First-principles data

| crystal | space group | system | functional | calculated lowest direct bandgap [eV] |
|---|---|---|---|---|
| ZrSnPtS6 | P3m1 | +1% biaxial strain in the (0001) plane | MVS | 1.692 |